Calculated properties

- ordered Ga₀.₇₅Al₀.₂₅P₀.₇₅As₀.₂₅ in R3m: GGA-PBEsol formation energy -0.41 eV atom⁻¹
- Ti₃SrBa₂O₉ in P4mm: SevenNet-0 (machine-learned potential) formation energy -3.15 eV atom⁻¹
- Mg₃BeO₄ in I4̄2m: AM05 (remark: doubtful: it includes the strain energy of another functional's geometry) formation energy -2.50 eV atom⁻¹
- Hg3ZnSe4 in P3m1: GGA-PBEsol formation energy -0.29 eV atom⁻¹
- InCd in R3̄m: rev-vdW-DF2 formation energy 0.03 eV atom⁻¹
- Li2BaSrCl6 in P4/mmm: GGA-PBEsol formation energy -2.19 eV atom⁻¹
- ordered Hf₀.₅Ti₀.₅Ir₂ in F4̄3m: PET-MAD-S 1.6 (machine-learned potential) formation energy -0.60 eV atom⁻¹
- In₂ScYN₄ in R3̄m: GGA-PBEsol formation energy -0.90 eV atom⁻¹